First-principles data

CdMgS<sub>2</sub>Se<sub>2</sub>Zn<sub>2</sub> (space group C2, no. 5) / WC (remark: doubtful: it includes the strain energy of another functional's geometry) / energy of mixing ΔE<sub>mix</sub> (reference states: MgCdZn<sub>2</sub>Se<sub>4</sub> and MgCdZn<sub>2</sub>S<sub>4</sub>, both in space group I-42m): 3.882 meV/atom